Calculated properties

a-SiO2 (4.1 OH/nm²), tricarbonyl(trimethylenemethane)ruthenium adsorbed on a full inhibitor layer of tris(dimethylamino)(methyl)silane (bound by SiMe(NMe2)3 + H* → SiC5H15N2* + C2H7N; 1.4 per nm²), less one molecule per cell,, 1.45 nm² cell; r2SCAN+rVV10 (remark: not checked against measurements; one patch of a glass that a learned potential made; the slab has a lower form); adsorption energy for molecular (undissociated) adsorption, negative if favorable -0.80 eV